DFT results

With r2SCAN, we obtain for AlIn₂Ti₃ (P4/mmm) a logarithmic volume derivative of the magnetic moment of 2.13 and a bulk modulus of 107 GPa.
With r2SCAN, we obtain for Co5CuGa4 (P4/mmm) a logarithmic volume derivative of the magnetic moment of 1.40 and a bulk modulus of 172 GPa.
Calculations on Ba2MnInSe5 (Cmc21) with r²SCAN+rVV10 yield a logarithmic volume derivative of the magnetic moment of 0.15 and a bulk modulus of 40.0 GPa.
Calculations on BaHfRuO6 (P312) with r2SCAN yield a logarithmic volume derivative of the magnetic moment of 0.11 and a bulk modulus of 78.7 GPa.
Calculations on titanium aluminide (Pnma) with r2SCAN yield a logarithmic volume derivative of the magnetic moment of 7.70 and a bulk modulus of 115 GPa. Measurements on TiAl (γ, P4/mmm) find a bulk modulus of 110 GPa (298 K).
With r²SCAN+U, we obtain for CaNi₂O₈P₂ (C2/c) a logarithmic volume derivative of the magnetic moment of 0.02 and a bulk modulus of 77.2 GPa.
Calculations on YbPdBi (F-43m) with r²SCAN+rVV10 yield a logarithmic volume derivative of the magnetic moment of -0.81 and a bulk modulus of 77.4 GPa.
With r2SCAN, we obtain for NbNi12Al3 (P4/mmm) a logarithmic volume derivative of the magnetic moment of 1.19 and a bulk modulus of 209 GPa.
With r²SCAN+rVV10, we obtain for Cl₈LiSc₃ (R-3m) a logarithmic volume derivative of the magnetic moment of 0.23 and a bulk modulus of 20.6 GPa.
With r2SCAN, we obtain for Mo5CrGa2 (P-4m2) a logarithmic volume derivative of the magnetic moment of 5.09 and a bulk modulus of 216 GPa.
Calculations on Co₅TaTi₄ (P4/mmm) with r2SCAN yield a logarithmic volume derivative of the magnetic moment of 1.74 and a bulk modulus of 170 GPa.
With r2SCAN, we obtain for InPdTi₂ (P2₁/m) a logarithmic volume derivative of the magnetic moment of 0.56 and a bulk modulus of 126 GPa.
With r2SCAN, we obtain for GdMgPt (P-62m) a logarithmic volume derivative of the magnetic moment of 0.03 and a bulk modulus of 88.3 GPa.
With r2SCAN, we obtain for Sr5Si2As (I4/mcm) a logarithmic volume derivative of the magnetic moment of -0.17 and a bulk modulus of 35.6 GPa.
Calculations on Pd₉Sc₂V (P4/mmm) with r2SCAN yield a logarithmic volume derivative of the magnetic moment of 2.77 and a bulk modulus of 166 GPa.
With r2SCAN, we obtain for CrFe₃P₄ (Pm) a logarithmic volume derivative of the magnetic moment of 2.87 and a bulk modulus of 157 GPa.
Calculations on AlCa₄Ga (F-43m) with r2SCAN yield a logarithmic volume derivative of the magnetic moment of -0.21 and a bulk modulus of 30.4 GPa.
With r2SCAN, we obtain for In₃La₁₂Sc (P4/mmm) a logarithmic volume derivative of the magnetic moment of 8.76 and a bulk modulus of 33.9 GPa.
With r2SCAN, we obtain for Sc6CrS8 (I4/mmm) a logarithmic volume derivative of the magnetic moment of 0.15 and a bulk modulus of 93.5 GPa.
With r2SCAN, we obtain for Ti2Pd3Pt (Cmmm) a logarithmic volume derivative of the magnetic moment of 0.81 and a bulk modulus of 194 GPa.
Calculations on La₃O₇Ti₂ (Fmmm) with r²SCAN+U yield a logarithmic volume derivative of the magnetic moment of 0.90 and a bulk modulus of 166 GPa.
Calculations on Al₃Ti₅Zn (P6₃/mcm) with r2SCAN yield a logarithmic volume derivative of the magnetic moment of 3.25 and a bulk modulus of 117 GPa.
With r2SCAN, we obtain for C₂Ga₂MnTi₃ (P3m1) a logarithmic volume derivative of the magnetic moment of 3.27 and a bulk modulus of 125 GPa.
Calculations on AgCo₃Sc₄ (P4/mmm) with r2SCAN yield a logarithmic volume derivative of the magnetic moment of 1.64 and a bulk modulus of 93.9 GPa.